NiCu₂Al₃ in P4/mmm by DFT (r2SCAN) -> ρλ figure of merit along the worst transport axis 13.7 ×10⁻¹⁶ Ω m²